Simulation summary

We ran HSE06 on the (0001) surface of h-MgO in P63/mmc (10.6 Å film) and found that its calculated minimum direct band gap is 4.862 eV. Measurements on bulk MgO (magnesia, Fm-3m) find a band gap of 7.8 eV.